When the band of the O-H stretch of OH bonded to Hf and Si (one mode per cell) at the reacting site after the step O-HfCl2(OH)* + H2O → O-HfCl(OH)2* + HCl (earlier: HfCl4 binds at O-H and loses Cl as HCl, then H2O replaces the grafted group's Cl with OH, releasing HCl) on hydroxylated α-cristobalite SiO2(101) (single silanols, 4.9 OH/nm²) (1.6 nm² per periodic cell) is calculated with r2SCAN+rVV10 (remark: such values missed their lab check in r2SCAN+rVV10; the product may have lower forms), the vibrational frequency in the harmonic approximation is 3710 1/cm, the ν_anh (Morse estimate) is 3521 1/cm and the harmonic wavenumber after deuteration (H → D) is 2701 1/cm.